DFT results

1. WNbO$_4$ (P$\bar{6}$m2), (0001) in-plane biaxial strain of -2%: PBE+D3(BJ) strain component in the direction normal to (0001) 0.844 %